With HSE06, we obtain for interstitial oxygen in A-type La₂O₃ (charge -1, spin 1/2, about C2h symmetry, nucleus: La with 8 O at 2.35 to 2.85 Å, 2.65 Å from the atom with the most spin, mean of 4 alike) (remark: this charge is never the stable one; the isotropic part lacks core polarization) a smallest-magnitude principal value of the ¹³⁹La hyperfine tensor of -10.0 MHz, an intermediate-magnitude principal value of the HFC tensor A(¹³⁹La) of -15.1 MHz and a principal ¹³⁹La hyperfine coupling of largest magnitude of -15.4 MHz.